{"compound": "Zr2Pt3S2Se8", "space_group": "P-3m1", "system": "+3.6% uniaxial strain along [11-20], other dimensions held", "method": "optB88-vdW", "remark": "doubtful", "density of states within about 0.4 eV of the Fermi level [states/eV per atom]": 0.188}
{"compound": "Ta2VN3", "space_group": "P-6m2", "method": "PBE", "density of states within about 0.4 eV of the Fermi level [states/eV per atom]": 0.404}